Simulation summary

crystal & system & functional & remark & BE(O 1s) relative to E$_{vac}$ of the surface prior to adsorption (single-line experimental calibration) [eV] & O 1s CLS relative to the substrate component [eV] \\
\hline
α-cristobalite SiO2(101) with 4.9 single silanols per nm² & surface O atom (bonded to Si, and to C of the adsorbate; 0.3 Å below the adsorbate-free surface's top heavy atom) beside reacted CH2 (turned into CH3 (with H from the slab, on O)), coverage 0.61 per nm² & HSE06 ΔSCF on r²SCAN+rVV10 geometries & its lab check passed, but had no case like this; other products may be lower & 538.24 & 0.29 \\